DFT results

| Compound | System | Method | Remark | E(0/-1) − E<sub>V</sub>, with E<sub>V</sub> of Si<sub>0.25</sub>Ge<sub>0.75</sub> [eV] |
|---|---|---|---|---|
| a Ge dangling bond (backed by two Ge and one Si) with added OH near the interface of SiO2 on relaxed Si0.25Ge0.75(001) | 0.5 Å into the Si0.25Ge0.75 from interface 2 | HISS | one site in one model; one charge is only metastable; a lower structure may be missing; the passivant doesn't stay bonded at the defect; the defect moves or rebonds away from this site; its rebonding leaves an atom further out short of a bond; its depth differs with its charge; the same calculation in HSE06 missed its lab check | 1.65 |